Crystal, System, Functional, Remark, Result
diamond cubic Si, "defect pair of tellurium on a lattice site and nitrogen on a lattice site (Te_Si–N_Si), charge +1, C3v symmetry, local vibrational mode: the only one, 2-fold degenerate", r²SCAN, -, harmonic vibrational wavenumber 673 cm^-1; harmonic wavenumber for a supercell of 64 lattice sites with single-k-point sampling 679 cm^-1; harmonic wavenumber after ¹⁴N → ¹⁵N isotopic substitution at the defect N atom 655 cm^-1
OH-terminated amorphous SiO2 (4.1 OH nm⁻²), "band of the C-C stretch of CH bonded to two C (mixed with the bend of CH bonded to two C; skeletal bend at Si bonded to C and three O; the 3rd highest in wavenumber of 4 such; one mode per cell) at the reacting site after the step O-H* + SiPh(OMe)3 → O-SiPh(OMe)2* + MeOH, lateral cell size 1.5 nm²", GGA-PBEsol, "such values missed their lab check in r2SCAN+rVV10; one small patch, and a learned potential made the glass; the product may have lower forms", ω_harm 1284 cm^-1
β-Si3N4, "defect pair of hydrogen at an interstitial site and phosphorus on the silicon site (H_i–P_Si), charge 0, Cs symmetry, local vibrational mode: the highest of 3, mainly a stretch of N-H", r²SCAN, -, harmonic vibrational wavenumber 3644 cm^-1; harmonic wavenumber with deuterium substituted for the hydrogen atom of the defect 2658 cm^-1; harmonic vibrational frequency with one ¹⁴N atom 1.00 Å from the defect's H replaced by ¹⁵N 3636 cm^-1